DFT results

We ran PBEsol on In<sub>6</sub>GaB<sub>2</sub>Al<sub>3</sub>Sb<sub>12</sub> (P1) and found that its average distance from B to its 4 nearest neighbors is 2.380 Å.